Calculated properties

formula & system & functional & remark & result \\
\hline
bare monoclinic HfO2(-111) & C atom (bonded to 3 H and N; C-N 1.46 Å) of intact adsorbed Hf(NMe2)4, coverage 0.76 per nm² & PBEsol ΔSCF on r2SCAN+rVV10 geometries & not checked against measurements & core-level C 1s binding-energy shift (relative to C bonded to 3 H and N in gaseous Hf(NMe2)4) -0.19 eV \\
TMS-functionalized α-cristobalite SiO2(101) with 2.4 O-TMS and 2.4 OH per nm² & C atom (in CO2; bonded to 2 O, and to C of the surface) of reacted CO2 (turned into C2H3O2 (with CH3 from the slab, on Si)), surface coverage 0.61 nm⁻² & PBEsol ΔSCF on r2SCAN+rVV10 geometries & not checked against measurements; one of several forms of this termination; other products may be lower; less sure, as electrons probably drifted into a level that the hole pulls down & core-level C 1s binding-energy shift (relative to C bonded to 2 O in gaseous CO2) -3.45 eV \\
Ru(0001)-(2×2) with 0.25 ML of O in hcp sites & C atom (bonded to H and 2 N) of intact adsorbed imidazole, surface coverage 0.99 nm⁻² & PBEsol ΔSCF on r2SCAN+rVV10 geometries & not checked against measurements & core-level C 1s binding-energy shift (relative to C bonded to H and 2 N in gaseous imidazole, after adding the adsorbate-free surface's work function) -0.68 eV \\
Si(100)-(2×1), with one NH2 and one H on each dimer, and every NH2 on the same side of the row & C atom (bonded to 3 H and Al; one of 2 alike) of intact adsorbed AlMe2Cl, coverage 0.85 per nm² & r2SCAN ΔSCF on r2SCAN+rVV10 geometries & not checked against measurements & core-level C 1s binding-energy shift (relative to C bonded to 3 H and Al in gaseous AlMe2Cl) -2.31 eV; initial-state part of the C 1s shift (relative to C bonded to 3 H and Al in gaseous AlMe2Cl) -1.21 eV; final-state (screening) part of the C 1s shift (relative to C bonded to 3 H and Al in gaseous AlMe2Cl) -1.10 eV \\